First-principles data

r²SCAN predicts that Zr5ZnSb3 [P63/mcm] has a ΔH_f of -0.8 eV/atom.